DFT results

We ran PBEsol on Al4 Ta1 Ti1 (#38) and found that its bulk modulus B is 130 GPa.